Simulation summary

Task: estimate the r²SCAN+rVV10 result for Sn2TiTe5Se (Cm) (remark: doubtful: it includes the strain energy of another functional's geometry).
Answer: energy relative to the composition-weighted average of Sn2TiSe6 and Sn2TiTe6 in their P-31m forms 2.210 meV/atom